DFT results

* cesium copper cadmium bromide (Cs2CuCdBr6) (#139): r2SCAN+rVV10 shifted to the HSE06 gap n(0) 2.13, high-frequency dielectric constant 4.55, optical constant n at 589 nm 3.10, birefringence Δn at long wavelengths 0.221, Δn at 589 nm 1.429, direct-transition absorption onset at α = 1 × 10⁴ cm⁻¹ 1.81 eV
* GaH8N4Na (#14): r2SCAN+rVV10 shifted to the HSE06 gap n(0) 1.59, high-frequency dielectric constant 2.52, optical constant n at 589 nm 1.61, birefringence Δn at long wavelengths 0.029, Δn at 589 nm 0.035, V-number 40
* radium copper scandium sulfide (RaCuScS3) (#63): r2SCAN shifted to the HSE06 gap n(0) 2.53, high-frequency dielectric constant 6.38, optical constant n at 589 nm 2.75, birefringence Δn at long wavelengths 0.152, Δn at 589 nm 0.210, direct-transition absorption onset at α = 1 × 10⁴ cm⁻¹ 2.45 eV
* NiOSSr (#129): r2SCAN shifted to the HSE06 gap n(0) 2.13, high-frequency dielectric constant 4.54, optical constant n at 589 nm 2.20, birefringence Δn at long wavelengths 0.015, Δn at 589 nm 0.025, direct-transition absorption onset at α = 1 × 10⁴ cm⁻¹ 3.31 eV
* PbCePa2O8 (I-4m2): r2SCAN shifted to the HSE06 gap n(0) 2.49, high-frequency dielectric constant 6.21, optical constant n at 589 nm 2.48, birefringence Δn at long wavelengths 0.004, Δn at 589 nm 0.057, direct-transition absorption onset at α = 1 × 10⁴ cm⁻¹ 1.54 eV
* ordered Cs0.5Rb1.5KBi (#156): r2SCAN+rVV10 shifted to the HSE06 gap n(0) 2.76, high-frequency dielectric constant 7.64, optical constant n at 589 nm 2.25, birefringence Δn at long wavelengths 0.153, Δn at 589 nm 0.197, direct-transition absorption onset at α = 1 × 10⁴ cm⁻¹ 0.69 eV
* yttrium indium telluride (YInTe3) (#40): r2SCAN+rVV10 shifted to the HSE06 gap n(0) 2.79, high-frequency dielectric constant 7.81, optical constant n at 589 nm 3.42, birefringence Δn at long wavelengths 0.206, Δn at 589 nm 0.742, direct-transition absorption onset at α = 1 × 10⁴ cm⁻¹ 1.89 eV
* Fe3O8Te (#3): r2SCAN+U shifted to the HSE06 gap n(0) 2.71, high-frequency dielectric constant 7.33, optical constant n at 589 nm 2.17, birefringence Δn at long wavelengths 0.436, Δn at 589 nm 0.868, direct-transition absorption onset at α = 1 × 10⁴ cm⁻¹ 1.27 eV
* strontium platinum rhodium oxide (SrPtRhO6) (#149): r2SCAN shifted to the HSE06 gap n(0) 3.69, high-frequency dielectric constant 13.6, optical constant n at 589 nm 2.08, birefringence Δn at long wavelengths 1.291, Δn at 589 nm 0.463, direct-transition absorption onset at α = 1 × 10⁴ cm⁻¹ 0.70 eV
* AgCa2SbSe4 (#10): r2SCAN+rVV10 shifted to the HSE06 gap n(0) 3.00, high-frequency dielectric constant 8.97, optical constant n at 589 nm 3.59, birefringence Δn at long wavelengths 0.138, Δn at 589 nm 0.275, direct-transition absorption onset at α = 1 × 10⁴ cm⁻¹ 1.58 eV
* LaFeGe2O7 (P21/c): r2SCAN+U shifted to the HSE06 gap n(0) 1.90, high-frequency dielectric constant 3.61, optical constant n at 589 nm 1.94, birefringence Δn at long wavelengths 0.087, Δn at 589 nm 0.099, V-number 30
* Cs2LiScI6 (P-3m1): r2SCAN+rVV10 shifted to the HSE06 gap n(0) 1.99, high-frequency dielectric constant 3.98, optical constant n at 589 nm 2.08, birefringence Δn at long wavelengths 0.006, Δn at 589 nm 0.011, V-number 14
* rubidium sodium cerium chloride (Rb2NaCeCl6) (#225): r2SCAN+U shifted to the HSE06 gap n(0) 1.55, high-frequency dielectric constant 2.41, optical constant n at 589 nm 1.57, V-number 60, direct-transition absorption onset at α = 1 × 10⁴ cm⁻¹ 6.04 eV, computed optical absorption onset relative to E_g 1.32 eV
* strontium silver iridium oxide (Sr2AgIrO6) (#2): r2SCAN shifted to the HSE06 gap n(0) 3.04, high-frequency dielectric constant 9.27, optical constant n at 589 nm 2.67, birefringence Δn at long wavelengths 0.837, Δn at 589 nm 0.209, direct-transition absorption onset at α = 1 × 10⁴ cm⁻¹ 1.59 eV
* KBa4As3O (I4/mcm): r2SCAN+rVV10 shifted to the HSE06 gap n(0) 2.57, high-frequency dielectric constant 6.61, optical constant n at 589 nm 2.95, birefringence Δn at long wavelengths 0.033, Δn at 589 nm 0.063, direct-transition absorption onset at α = 1 × 10⁴ cm⁻¹ 2.10 eV
* C4H4O2 (#4): r2SCAN+rVV10 shifted to the HSE06 gap n(0) 1.69, high-frequency dielectric constant 2.87, optical constant n at 589 nm 1.73, birefringence Δn at long wavelengths 0.345, Δn at 589 nm 0.376, V-number 31